First-principles data

According to DFT-r2SCAN, a free-standing 1.12 nm thick (110) film of tungsten (W) (space group Im-3m) (5 atomic planes, ordered array of 7 Cl adatoms per nm² on the upper surface) has a separation of atomic planes 1 and 2 from the top after relaxation of 2.182 Å, a separation of atomic planes 2 and 3 from the top after relaxation of 2.250 Å and a separation of atomic planes 3 and 4 from the top after relaxation of 2.251 Å.
According to DFT-r2SCAN, a free-standing 1.14 nm thick (110) film of tungsten disilicide (WSi2) (space group I4/mmm) (5 atomic planes, ordered array of 5.6 Cl adatoms per nm² on the upper surface) has a separation of atomic planes 1 and 2 from the top after relaxation of 2.252 Å, a separation of atomic planes 2 and 3 from the top after relaxation of 2.281 Å and a separation of atomic planes 3 and 4 from the top after relaxation of 2.273 Å.
At the DFT-r2SCAN level, a free-standing 1.14 nm thick (110) film of Cu (space group Fm-3m) (9 atomic layers, with 5.5 Cl atoms/nm² adsorbed in an ordered layer on the top face) shows a separation of atomic planes 1 and 2 from the top after relaxation of 1.269 Å, a separation of atomic planes 2 and 3 from the top after relaxation of 1.227 Å and a separation of atomic planes 3 and 4 from the top after relaxation of 1.300 Å.
At the DFT-r2SCAN level, a free-standing 0.45 nm thick (0001) film of rhenium (Re) (space group P63/mmc) (thickness of 2 atomic planes) shows a separation of atomic planes 1 and 2 from the top after relaxation of 2.021 Å.
According to DFT-r2SCAN, a free-standing 1.28 nm thick (100) film of NiSi (space group Pnma) (20 atomic layers, both faces Si-terminated and cut 0.87 Å above the next Ni layer, with 5.4 H atoms/nm² adsorbed in an ordered layer on the top face) has a separation of atomic planes 1 and 2 from the top after relaxation of 0.846 Å, a separation of atomic planes 2 and 3 from the top after relaxation of 0.046 Å and a separation of atomic planes 3 and 4 from the top after relaxation of 0.830 Å.
At the DFT-r2SCAN level, a free-standing 0.39 nm thick (010) film of Cu3Al (space group Pmmn) (3-layer slab with symmetric mixed Al/Cu termination, a shorter than b) shows a separation of atomic planes 1 and 2 from the top after relaxation of 1.233 Å and a separation of atomic planes 2 and 3 from the top after relaxation of 1.233 Å.
According to DFT-r2SCAN, a free-standing 1.12 nm thick (100) film of palladium monosilicide (PdSi) (space group Pnma) (16-atomic-layer slab, Si-terminated on both sides, unrelaxed spacing of 0.97 Å to the subsurface Pd layer) has a separation of atomic planes 1 and 2 from the top after relaxation of 0.897 Å, a separation of atomic planes 2 and 3 from the top after relaxation of 0.008 Å and a separation of atomic planes 3 and 4 from the top after relaxation of 0.883 Å.